First-principles data

1. clean Mo(110), surface Mo atom (bonded to 10 Mo, and to Cl and Ti of the adsorbate; 0.1 Å below the adsorbate-free surface's top heavy atom; one of 2 alike) beside intact adsorbed TiCl4, at a coverage of 0.89/nm²: PBEsol ΔSCF on r2SCAN+rVV10 geometries (remark: its lab check passed, but had no case like this; partly dissociated, with a bond stretched by over 18%; at best metastable, as a reacted form is lower) core-level Mo 3d5/2 binding energy (from the Fermi level, calibrated to one measured line) 227.55 eV, core-level Mo 3d5/2 binding-energy shift (relative to the substrate's own line) -0.35 eV